Calculated properties

compound, symmetry, theory, result
PON, P4_1, DFT-r2SCAN, net magnetization 0.00 μB/atom
LiMgPdSn-type TiFeCoAl, -, DFT-r2SCAN, E_form -0.47 eV/atom